Q: What does r2SCAN+rVV10 give for barium platinum selenide (Ba5PtSe4) (I4/mmm)?
A: The elastic constant (C11) is 69.4 GPa, the elastic constant (C12) is 39.6 GPa, the elastic constant (C13) is 13.7 GPa, the elastic constant (C33) is 95.0 GPa, the elastic constant (C44) is 15.4 GPa and the elastic constant (C66) is 40.7 GPa.

Q: What does r²SCAN give for SrGa2(P2O7)2 (P-1)?
A: The volume is 12 Å³/atom.

Q: What does r²SCAN give for titanium gallium carbide (Ti2GaC) (R-3m)?
A: The resistivity times mean free path along worst axis is 41.5 ×10⁻¹⁶ Ω m².

Task: estimate the r²SCAN result for zirconium titanium platinum antimonide (ZrTi2Pt4Sb4) (I-42m).
Answer: electrons per atom (filled shells, Sb 5s) 1.6, band centre from the valence band top (filled shells, Sb 5s) -9.63 eV, electrons per atom (filled shells, Sb 5p) 3.6 and band centre from the valence band top (filled shells, Sb 5p) -3.17 eV

Task: estimate the r2SCAN+rVV10 result for C4H14MgN2O10P2 (P21).
Answer: bulk over shear modulus 1.94, longitudinal sound speed 5.35 km/s, transverse sound speed 2.96 km/s, mean sound speed 3.30 km/s, Debye temperature 481 K and minimum lattice thermal conductivity 1.5 W/(m K)

Q: What does r²SCAN give for the Ti-Ni-Pd compound TiNiPd (C2/m)?
A: The formation energy is -0.5 eV/atom.

Task: estimate the r2SCAN+U result for F8Mn4O (Cc).
Answer: gap slope with pressure -55.0 meV/GPa, calculated gap slope with log volume 1.65 eV, calculated least direct gap slope with log volume 1.65 eV, log moment slope with log volume 0.03 and hydrostatic bulk modulus 29.9 GPa

Q: What does r2SCAN+rVV10 give for barium phosphide (BaP) (C2/m)?
A: The shear modulus is 18.1 GPa, the Young's modulus is 47.2 GPa, the Poisson ratio is 0.30, the density is 4.58 g/cm³, the hydrostatic bulk modulus is 39.2 GPa and the universal anisotropy index is 2.5.